Calculated properties

At the r2SCAN+rVV10 level, a neutral arsenic vacancy (V_As) in ordered In0.75Al0.25As (P-43m) (As-rich limit) shows a unrelaxed formation energy of 3.43 eV. At the r2SCAN level, a neutral oxygen vacancy (V_O) in scheelite-type SrMoO4 (O-rich limit) shows a unrelaxed formation energy of 5.57 eV and a change of net moment of 0.0 μB. At the r2SCAN level, paired Al-on-Hf and Hf-on-Al antisites in Hf2AlC MAX phase (charge: 0) shows an energy to exchange two nearby atoms of 3.54 eV. According to r2SCAN+rVV10, BiTiAsO5 (P-1) has an energy of formation of -2.07 eV/atom. According to HSE06, the vacancy–silicon complex (V_Hf–Si_Hf) in m-HfO2 (remark: the host may rearrange around Si_Hf–v_Hf(0); Si_Hf–v_Hf can rearrange into a lower defect; the host may rearrange around v_Hf(0)) has a binding energy (positive if they attract) (Si_Hf(0) + v_Hf(0) → Si_Hf–v_Hf(0)) of 1.03 eV. According to DD-RSH-CAM, S on O's site in TbPO4 (I41/amd) (remark: further charges may be stable; 4f levels left out) has a transition level above valence band (+4/+2) of 1.30 eV, a transition level below conduction band (+4/+2) of 8.69 eV, a transition level above valence band (+2/0) of 2.92 eV, a transition level below conduction band (+2/0) of 7.07 eV, a transition level above valence band (0/-2) of 7.77 eV and a transition level below conduction band (0/-2) of 2.23 eV. At the r2SCAN level, the strontium iron rhenium oxide Sr2FeReO6 (I4/m) shows a calculated band gap with spin-orbit coupling of 0.00 eV. At the r2SCAN+rVV10 with HSE06 band edges level, tin substituting for antimony (Sn_Sb) in InSbS3 (Pnma) (remark: further charges may be stable) shows an emission width at 300 K (electron capture at charge 0) of 0.37 eV. At the r2SCAN level, YB2C (010) (Pbam) (terminated by B over B and C) shows an outer atoms move out from slab middle (B) of -0.32 Å. According to r2SCAN with HSE06 band edges, a zinc vacancy (V_Zn) in magnesium zinc nitride Mg2ZnN2 (I4/mmm) (remark: further charges may be stable) has a unpaired electrons (charge +4) of 0.00, a unpaired electrons (charge +3) of 1, a unpaired electrons (charge +2) of 0.00 and a unpaired electrons (charge -1) of 1. According to r2SCAN, the (011) surface of barium ytterbium copper oxide Ba2YbCu3O7 (Pmmm) (terminated by half a layer of O over O and Cu) has a moment within spheres of topmost atoms (Cu) of 0.47 μB and a moment within spheres of topmost atoms (Yb) of 0.86 μB. At the HSE06 level, interstitial H in MgHg3Se4 (P-43m) shows a transition level above valence band (+1/0) of 0.77 eV and a transition level below conduction band (+1/0) of 0.00 eV. At the r2SCAN with HSE06 band edges level, an oxygen vacancy (V_O) in Ba2SrTeO6 (R-3) (Δμ at the growth limit of lowest defect ΔHf) (remark: further charges may be stable) shows a formation energy with Fermi level in mid gap of 1.67 eV. According to r2SCAN, A15 Mo3Ir (100) (terminated by Mo2Ir over Mo) has a work function of 4.86 eV. According to r2SCAN, hole self-trapping in CdSO4·H2O (P21/c) has a trapping energy of 0.85 eV, a level above valence band of 2.45 eV and a distortion energy of 1.60 eV. At the r2SCAN level, the (10-17) surface of yttrium iron oxide YFe2O4 (R-3m) (terminated by O over half a layer of Fe and O) shows a work function of 4.09 eV. According to r2SCAN, the (010) surface of silver manganese chromium selenide Ag2MnCr2Se6 (C2/m) (terminated by CrSe2 over Ag) has an outer atoms move out from slab middle (Cr) of -0.26 Å and an outer atoms move out from slab middle (Se) of 0.10 Å. At the r2SCAN level, ordered Ba0.5Sr0.5HfO3 (001) (I-42m) (terminated by BaSrO2 over Hf2O4 and, on the other side, terminated by Hf2O4 over BaSrO2) shows a mean surface energy of 1.25 J/m², a filled surface states above valence top of 0.82 eV and a mean tensile surface stress averaged over directions of 1.4 N/m. According to DD-RSH-CAM, sodium substituting for tungsten (Na_W) in 2H-WSe2 (P63/mmc) has a transition level above valence band (0/-1) of 0.51 eV, a transition level below conduction band (0/-1) of 1.01 eV, a transition level above valence band (-1/-2) of 0.97 eV and a transition level below conduction band (-1/-2) of 0.55 eV. At the r2SCAN with HSE06 band edges level, arsenic substituting for sulfur (As_S) in strontium sulfide SrS2 (I4/mcm) shows a zero phonon line (electron capture at charge 0) of 1.55 eV, a relaxation energy (electron capture at charge 0) of 0.41 eV, a mean phonon energy (electron capture at charge 0) of 29 meV, a lower bound on the Huang Rhys factor (electron capture at charge 0) of 14.1, a classical barrier to nonradiative capture (electron capture at charge 0) of 0.79 eV and an emission peak if radiative (electron capture at charge 0) of 1.14 eV. According to r2SCAN with HSE06 band edges, a selenium vacancy (V_Se) in AgAlSeS (Cc) (Δμ at the growth limit of lowest defect ΔHf) has a formation energy with Fermi level in mid gap of 2.14 eV. At the HSE06 level, vacancy-assisted diffusion of substitutional sulfur on nitrogen sites in wurtzite AlN (+2 charge state) (remark: The guest and the vacancy have formal charges of one sign, so they may repel, and be kept together only by the definition; this method missed its lab check) shows a migration barrier (within the (0 0 1) plane) of 4.84 eV. At the r2SCAN level, intermetallic GdNi3 (10-11) (R-3m) (terminated by half a layer of Gd over Ni) shows a work function of 3.06 eV. According to HSE06, Sr2CuGaO3S (101) (P4/nmm) (terminated by O over Ga, from the bulk band edges) has an electron affinity of 2.42 eV.